r2SCAN+U gives YPu3O8 (R-3m) an yttrium 4d occupation number per atom of 1.1, a band center ε_4d − EF of occupied Y states of -3.23 eV, a plutonium 6d occupation number per atom of 1.3, a band center ε_6d − EF of occupied Pu states of -4.17 eV, a plutonium 5f occupation number per atom of 4.7 and a band center ε_5f − EF of occupied Pu states of -1.89 eV. DFT-r2SCAN gives Pd₅FeAs (P4/mmm) an arsenic 4p occupation number per atom of 3.5 and a band center ε_4p − EF of occupied As states of -4.98 eV. r2SCAN+rVV10 gives C14H14ClNO5 (P21) a carbon 2p occupation number per atom of 2.7, a band center ε_2p − E_VBM of occupied C states of -5.22 eV, a hydrogen 1s occupation number per atom of 0.7, a band center ε_1s − E_VBM of occupied H states of -5.53 eV, an oxygen 2p occupation number per atom of 4.4 and a band center ε_2p − E_VBM of occupied O states of -4.43 eV. r2SCAN+rVV10 predicts that SnCe₂K₂Se₆ (C2/m) has a potassium 3p occupation number per atom of 6.0, a band center ε_3p − E_VBM of occupied K states of -13.66 eV, a cerium 5d occupation number per atom of 2.1, a cerium 4f occupation number per atom of 1.0, a band center ε_4f − E_VBM of occupied Ce states of -1.13 eV and a tin 5s occupation number per atom of 1.9.